DFT results

HSE12s run on (110)-oriented Y5RuIr4 surface (P4/mmm), d_slab = 7.2 Å finished: workfunction = 3.9 eV
HSE06 run on (110)-oriented ordered Mg2.5Zn0.5Ag2 surface (P4/mmm), d_slab = 9.4 Å (remark: doubtful) finished: workfunction = 4.0 eV
PBEsol run on (101)-oriented Ni8Sb surface (I4/mmm), d_slab = 12.9 Å finished: workfunction = 4.8 eV
BEEF-vdW run on (11-20)-oriented SrMgPd2 surface (R-3m), d_slab = 13.5 Å finished: workfunction = 3.7 eV